Compound  Symmetry  Case  Functional  Remark  Surface energy γ [J/m²]
MgGa$_6$Al$_5$Nb$_3$O$_{24}$  Cm, monoclinic  (20-1) surface  r²SCAN  -  1.0
Ba$_2$ScSbO$_6$  Fm-3m, cubic  (110) surface  r²SCAN  -  1.5
Sr8LaY7Te4S12  R3m  (10-17) surface  GGA-PBEsol  -  0.7
Fe$_4$GaAl$_3$  Pmmm, orthorhombic  (001) surface  r²SCAN  -  1.7
V$_3$W$_6$Mo$_2$  C2/m, monoclinic  (60-1) surface  r²SCAN  -  3.5
(NH$_4$)$_2$K$_{10}$NaZn$_6$RhF$_{28}$  P1, triclinic  (001) surface  r2SCAN+rVV10  -  0.3
HfGeSe3  Pnma  (001) surface  r2SCAN+rVV10  -  0.2
MnAl$_3$N$_4$  P-43m, cubic  (331) surface  r²SCAN  -  2.0
CdAlGe$_3$Si$_3$AsS  R3m, rhombohedral  (01-18) surface  r²SCAN  may be polar  1.1
NbRuB$_2$  Pmc2$_1$, orthorhombic  (112) surface  GGA-PBEsol  -  2.6
Tl$_2$NiMnO$_6$  R3, rhombohedral  (10-14) surface  r2SCAN+U  may be polar  1.2
AlGe$_8$Sb  Imm2, orthorhombic  (101) surface  r2SCAN+rVV10  may be polar  1.1